gaseous P(iPr)Cl2, name: dichloro(isopropyl)phosphine by ωB97M-V//ωB97X-D3(BJ) → P 3p contribution to the orbital from which the electron is removed in vertical ionisation 40 %, Cl 3p contribution to the orbital from which the electron is removed in vertical ionisation 31 %, C 2p contribution to the orbital from which the electron is removed in vertical ionisation 13 %, P 3s contribution to the orbital from which the electron is removed in vertical ionisation 12 %, root-mean-square radius of the orbital emptied on vertical ionisation 1.9 Å
gaseous PMe2(NCO), name: (isocyanato)dimethylphosphine by ωB97M-V//ωB97X-D3(BJ) → P 3p contribution to the orbital from which the electron is removed in vertical ionisation 50 %, P 3s contribution to the orbital from which the electron is removed in vertical ionisation 13 %, N 2p contribution to the orbital from which the electron is removed in vertical ionisation 13 %, C 2p contribution to the orbital from which the electron is removed in vertical ionisation 9 %, H 1s contribution to the orbital from which the electron is removed in vertical ionisation 6 %, O 2p contribution to the orbital from which the electron is removed in vertical ionisation 6 %